Compound, Method, Remark, Result
hydrogen interstitial (H_i) in amorphous In-Zn oxide with In:Zn = 1:1, HSE06 (relaxed in HSE06), a learned potential made the glass; not checked against measurements; in r2SCAN it would probably ionise first at some sites; a larger cell would probably lower r2SCAN's barrier at some sites, "site-to-site standard deviation of the lowest H hopping barrier, metal-to-metal hops, q = -1 0.34 eV"
gas-phase dissociation PCl2(OtBu) → PCl(OtBu) + Cl, B2GP-PLYP-D3(BJ)//ωB97X-D3(BJ), not checked against measurements, BDE at 0 K 3.39 eV